DFT results

| Crystal | Symmetry | Case | Theory | Remark | Result |
|---|---|---|---|---|---|
| bare Ru(0001) surface | - | surface Ru atom (bonded to 9 Ru, and to Br of the adsorbate; level with the adsorbate-free surface's top heavy atom; one of 3 alike) beside intact adsorbed SiBr4, 0.99 nm⁻² coverage | r2SCAN ΔSCF on r2SCAN+rVV10 geometries | its lab check passed, but had no case like this; at best metastable, as a reacted form is lower | binding energy of the Ru 3d5/2 photoemission line (zero at the Fermi level, calibrated using one measured line) 279.68 eV; ΔE_B(Ru 3d5/2) relative to the substrate line -0.31 eV; Ru 3d5/2 initial-state shift vs. the substrate line -0.26 eV; Ru 3d5/2 XPS shift due to final-state effects, measured from the substrate's own peak -0.05 eV |
| TiSi | Pnma | Iᵢ, host Si forced off its site and replaced there by I, exposed to 1 bar HI + 1 bar H₂, compound formation suppressed | RPBE on rescaled r2SCAN geometries | not checked against measurements; the lowest interstitial has a host atom off its site, which may take a high barrier to reach; in the undisturbed crystal it would dissolve less, bind to vacancies much more strongly and perhaps move faster; the small cell strains the interstitial, raising its energy | log10 of the iodine solubility (atoms per host atom) at 100 °C -115.1; log10 of the iodine solubility (atoms per host atom) at 400 °C -66.2; log10 of the iodine solubility (atoms per host atom) at 800 °C -43.4 |